Simulation summary

Within r²SCAN+rVV10, monoclinic Cd2Sn2As3P(100) surface (C2) (outermost layer a half layer of As, subsurface CdSn) is found to have a direction-averaged surface stress (tensile positive) of 1.1 N/m.
Within r2SCAN, the (10-10) surface of HoIrIn (P-62m) (ending in Ho over Ir) is found to have a direction-averaged surface stress (tensile positive) of 0.5 N/m.
Within r2SCAN, tetragonal SrAu4Cd2(101) surface (I4/mmm) (outermost layer a half layer of Sr, subsurface Cd) is found to have a direction-averaged surface stress (tensile positive) of 0.9 N/m.
Within r2SCAN, tetragonal Fe2Al3(103) surface (I4/mmm) (outermost layer a half layer of Al, subsurface Fe) is found to have a direction-averaged surface stress (tensile positive) of 1.2 N/m.